First-principles data

L10 CoNi (P4/mmm)
functional: PBEsol
cell parameter a: 2.422 Å
cell parameter along the c axis: 3.536 Å

MnVSr$_3$O$_8$ (R3m)
functional: PBEsol
cell parameter a: 5.535 Å
cell parameter along the c axis: 20.11 Å